Simulation summary

* monoclinic ZrO$_{2}$ (space group P2$_{1}$/c, no. 14), substitutional Cl on the O site next to substitutional Ta on the Zr site, charge 0, spin 1, on the O site with 3 Zr at a mean 2.09 Å, about C1 symmetry, nucleus: O with 3 Zr at 2.14 to 2.29 Å and 1 Ta at 2.22 Å, 2.22 Å from the atom with the most spin: DFT-HSE06 isotropic ¹⁷O hyperfine coupling a 1.07 MHz, axial ¹⁷O hyperfine coupling b (A∥ = a + 2b) 1.93 MHz, quadrupole coupling eQVzz/h of ¹⁷O -1.80 MHz, field-gradient asymmetry η 0.16, net spin on the atom (in its Voronoi cell) 0.065 electrons, net p spin on the atom (in its PAW sphere) 0.011 electrons
* cubic SrTiO3 (space group Pm-3m), interstitial Pt, with the pure elements as reservoirs: r²SCAN with HSE06 band edges (remark: a lower state may be missing; not checked against measurements) formation energy with Fermi level in mid gap 3.37 eV, most stable charge with Fermi level in mid gap 2 e
* O-precovered Ir(211) (5.5 O per nm²) with adsorbed CO$_{2}$, 1.09 nm² of surface per periodic cell: RPBE//rev-vdW-DF2 (remark: the same calculation in rev-vdW-DF2 missed its lab check on clean surfaces) adsorption energy (negative if bound) 0.13 eV
* α-cristobalite SiO$_{2}$(101) surface with 4.9 single silanol groups per nm², those unreacted O-H bonds that were held in place (4 per cell) around the step O-H* + SiMe3(NMe2) → O-SiMe3* + HNMe2, cell covering 1.6 square nanometres: finite-field PBEsol (remark: not checked against measurements; the product may have lower forms; each bond is taken as a local mode) summed infrared intensity of their stretches (after the step, field normal to the surface) 24 km/mol